DFT results

Crystal	Space group	System	Method	Remark	Result
SrAuIn (010)	Pnma	film thickness 7.1 Å	DFT (LDA)	-	density of states within about 0.2 eV of the Fermi level 0.760 states/eV per atom
V2CS2	P-3m1	sheet, 3 layers thick	rMS-RPBEl	-	density of states within about 0.2 eV of the Fermi level 0.324 states/eV per atom
In4GaTe5	Immm	(010) surface, 12.3 Å film	vdW-DF-cx	doubtful	density of states within about 0.2 eV of the Fermi level 0.326 states/eV per atom
Ba5As2 (001)	C2/c	film thickness 8.6 Å	hybrid DFT (HSE06)	-	density of states within about 0.2 eV of the Fermi level 0.618 states/eV per atom
Sc4GaC2Bi (11-20)	P-6m2	film thickness 8.4 Å	DFT (LDA)	-	density of states within about 0.2 eV of the Fermi level 0.395 states/eV per atom
Ti5Ge (100)	Cmmm	film thickness 7.8 Å	DFT (r2SCAN)	-	density of states within about 0.2 eV of the Fermi level 1.151 states/eV per atom
Co3Ga2Al (110)	P4/mmm	film thickness 8.0 Å	hybrid DFT (HSE06)	-	density of states within about 0.2 eV of the Fermi level 0.341 states/eV per atom
TiNb7	I4/mmm	-	AM05	-	density of states within about 0.2 eV of the Fermi level 1.651 states/eV per atom
CaNbB4 (11-20)	P6/mmm	film thickness 9.3 Å	DFT (LDA)	-	density of states within about 0.2 eV of the Fermi level 0.399 states/eV per atom
NiBiTe (110)	Pmn21	film thickness 12.7 Å	rVV10	-	density of states within about 0.2 eV of the Fermi level 0.606 states/eV per atom
Li2CaGe (110)	Fm-3m	film thickness 13.9 Å	r2SCAN+D3(BJ)-ATM	-	density of states within about 0.2 eV of the Fermi level 0.078 states/eV per atom
TiMo3 (100)	Cmmm	film thickness 9.4 Å	DFT (r2SCAN)	-	density of states within about 0.2 eV of the Fermi level 0.948 states/eV per atom
CdSn3Se4	P4/mmm	-	r2SCAN+SOC	-	density of states within about 0.2 eV of the Fermi level 0.077 states/eV per atom
Ti3In	Pm-3m	-	hybrid DFT (HSE06)	-	density of states within about 0.2 eV of the Fermi level 0.796 states/eV per atom
La2YSc	R3m	-	BLYP	-	density of states within about 0.2 eV of the Fermi level 1.557 states/eV per atom; mean Fermi velocity 2.152 10⁵ m/s
Ti2NiAu (110)	P4mm	film thickness 8.9 Å	HISS	-	density of states within about 0.2 eV of the Fermi level 0.498 states/eV per atom